Computed values

Within SevenNet-0+D3(BJ) (machine-learned potential), MgZnCd2S2Se2 (Pm) is found to have a shear modulus (Hill average) of 15.36 GPa, a Young's modulus (Hill average) of 42.24 GPa, a highest zone-centre vibration of the computed cell of 330.1 cm⁻¹, an energy of mixing from MgCd3S2Se2 and MgZn3S2Se2 in the Pm structure of 10.29 meV/atom, a Poisson's ratio (Hill average) of 0.375 and a longitudinal speed of sound in a polycrystal of 4.119 km/s.